| Formula | Space group | System | expt. | Theory | Remark | EA [eV] |
|---|---|---|---|---|---|---|
| rhombohedral Ac1 Cu1 F6 | R-3m | (11-20) facet, 3.6 Å thick film | - | DFT-PBEsol | - | 7.6 |
| monoclinic S7 Se1 Sn3 Ti1 | Pm | 2D form, N = 2 layers | - | rev-vdW-DF2 | doubtful | 6.2 |
| trigonal At2 C1 Lu2 | P-3m1 | 2D form, 1L | - | HSE06+D3 | - | 4.0 |
| Ga5PAs2Sb2 | I-4m2 | (100) surface, 8.2 Å film | - | DFT (r2SCAN) | - | 4.0 |
| trigonal H2 S2 Sr1 | P-3m1 | 2D form, N = 4 layers | - | HSE06+D3 | - | 1.2 |
| monoclinic Br4 Ca1 Li2 | C2/m | (110) facet, 16.2 Å thick film | - | PBEsol+D3(BJ) | - | 2.5 |
| orthorhombic Ag2 Se1 | Pnma | (001) facet, 13.8 Å thick film | - | DFT-PBEsol | - | 5.2 |
| BaMgBiH | P3m1 | (11-20) surface, 4.8 Å film | - | hybrid DFT (HSE06) | - | 2.4 |
| orthorhombic Ba1 Ca1 Sn1 | Pnma | (010) facet, 7.9 Å thick film | - | HISS | - | 2.9 |
| rutile SnO2 | P42/mnm | (101) surface, 13.3 Å film | SnO2 (P42/mnm): electron affinity 4.8 eV | DFT (r2SCAN) | - | 6.2 |
| hexagonal C1 F1 Fr1 O3 Pb1 | P-6m2 | (11-20) facet, 13.5 Å thick film | - | DFT (r2SCAN) | - | 1.8 |
| tetragonal Mg2 Sn2 Sr1 | P4/nmm | (100) facet, 7.1 Å thick film | - | DFT-PBEsol | - | 3.0 |